DFT results

TiSn2TaS8, neutral S vacancy (next to 1 Sn and 2 Ta) in a sheet, 36-atom cell by r2SCAN meta-GGA -> geometric thickness (center to center of the outermost atoms) 3.355 Å, mean radial displacement of the defect's first coordination shell (positive outward) 0.462 Å, greatest distance moved by any host atom 0.587 Å
FePd2O6, neutral Fe vacancy in a sheet, 36-atom cell by r2SCAN meta-GGA -> geometric thickness (center to center of the outermost atoms) 2.042 Å, mean radial displacement of the defect's first coordination shell (positive outward) 0.223 Å, greatest distance moved by any host atom 0.231 Å
Sb2S3, neutral antimony-site vacancy (V_Sb) (site 2 of 2) in a sheet, simulation box of 30 atoms by DFT (PBEsol) -> geometric thickness (center to center of the outermost atoms) 3.493 Å, mean radial displacement of the defect's first coordination shell (positive outward) 0.154 Å, greatest distance moved by any host atom 0.809 Å
HfZrNbS6, neutral hafnium-site vacancy (V_Hf) in a sheet, simulation box of 36 atoms by r2SCAN meta-GGA -> geometric thickness (center to center of the outermost atoms) 2.924 Å, mean radial displacement of the defect's first coordination shell (positive outward) 0.067 Å, greatest distance moved by any host atom 0.206 Å
Zr2TaSnSe8, neutral tin-on-selenium antisite defect (Sn_Se) (site 7 of 8) in a sheet, simulation box of 36 atoms by r2SCAN meta-GGA -> geometric thickness (center to center of the outermost atoms) 3.800 Å, mean radial displacement of the defect's first coordination shell (positive outward) 0.316 Å, greatest distance moved by any host atom 0.761 Å
trigonal Mg3H4Si2O9 (space group P31m), ultrathin sheet, 2 monolayers by HSE06+D3 -> geometric thickness (center to center of the outermost atoms) 12.68 Å, mean spacing of neighbouring layers 7.421 Å